Simulation summary

DFT-r2SCAN predicts that PbTh(BO3)2 [R-3] has a ΔHf of -2.78 eV per atom.